Calculated properties

We ran DFT (PBEsol) on TaHgHS2 (space group R3m) (carriers: electrons, per-atom: 0.05) and found that its superconducting Tc for n-type doping of 0.05 electrons/atom is 10.5 K, its critical temperature for superconductivity in anisotropic theory under n-type doping of 0.05 electrons per atom is 14.1 K, its λ at an electron doping of 0.05 e/atom is 1.00 and its ω_log at an electron doping of 0.05 e/atom is 13.7 meV.